Calculated properties

1. α-cristobalite SiO2(101) with 4.9 Si-CH3 per nm², etch step (*O)3Si(CH3) + HF(g) + NH3(g) → (*O)2SiF(CH3) + *OH + NH3(g) (HF breaking the Si-O back bond, with NH3 as the proton's relay), 1.63 nm² cell: r2SCAN+rVV10 pre-reaction highest occupied energy level of the slab with respect to vacuum -7.32 eV, E_LUMO (slab, before reaction, vs. vacuum) -0.65 eV, E_HOMO − E_vac of the slab (after the step, any gaseous product desorbed) -7.43 eV, E_LUMO of the reacted slab (E_vac = 0, any gas product removed) -0.74 eV
2. F-terminated Ge(111) (one F per surface Ge atom), etch step (*Ge)GeF3 + H2O(g) → *GeH + GeF3(OH)(g) (H2O breaking the last Ge-Ge back bond; once the site has reacted with 2 F2), in-plane cell area of 1.25 nm²: r2SCAN+rVV10 (remark: an adsorbed atom starts beneath the surface; its k-points omit Γ, so the gap may be too wide; may include the relief of strain in an etched pit; other bonds change too) E_HOMO − E_vac of the slab (after the step, any gaseous product desorbed) -7.42 eV, E_LUMO of the reacted slab (E_vac = 0, any gas product removed) -5.92 eV
3. hydroxylated α-Al2O3(0001) slab carrying 15.3 bridging OH groups per square nanometre, reaction O-H* + SiHMe(OEt)2 → O-SiHMe(OEt)* + EtOH (first ligand exchange), simulation cell of area 1.37 nm²: r2SCAN+rVV10 E_HOMO − E_vac of the slab after the reaction step with any gaseous product removed -5.61 eV, post-reaction slab LUMO (vs. vacuum, any volatile product removed) -0.55 eV, change in outward dipole moment per cell from the pre-reaction to the post-reaction surface (any gaseous product removed) -0.03 e Å
4. Si0.5Ge0.5(100)-(2×1):H (one H per dimer atom), etch step H2O2(g) → H2O (near the surface, with no covalent bond to it) + O (on the site's neighbour Si and a further Ge), with the surface's Si-Ge parted (the first reaction of H2O2 near the Si-Si back bond of (*Ge)(*GeH)(*Si)SiH), near the site: one Si that starts bonded to Si at 2.36, Si at 2.36, Si at 2.39 and Ge at 2.41 Å, 1.22 nm² cell: r2SCAN+rVV10 (remark: its k-points omit Γ, so the gap may be too wide; one random arrangement of the alloy) pre-reaction highest occupied energy level of the slab with respect to vacuum -5.06 eV, E_LUMO (slab, before reaction, vs. vacuum) -3.37 eV